Calculated properties

Q: What does PBEsol give for Ba3BPO3 (No. 194) (under biaxial strain of +2% in the (0001) plane, other dimensions fixed)?
A: The static εr is 18.4.

Q: What does r2SCAN give for CaSrTi2O6 (No. 25) (+1.5% uniaxial strain parallel to [100])?
A: The calculated Eg (direct) is 2.617 eV.